DFT results

CdZn3S4 (space group No. 156), (10-10) biaxial strain, ε = -0.75% by Stillinger-Weber (force field) -> elastic strain energy 1.015 meV/atom, average in-plane stress (σ_xx + σ_yy)/2 (tensile > 0) -1.038 GPa
ZrOS (space group P-4m2), at 15 GPa by GW (G0W0@PBE) -> calculated smallest valence-to-conduction band gap at the same k-point 2.697 eV
Rb2LaLuS4 (space group No. 12) by DFT (r2SCAN) (remark: doubtful) -> CBM effective mass 0.62 mₑ
spinel MnGa2O4 by PBE+U -> total magnetic moment per atom 0.0 μB per atom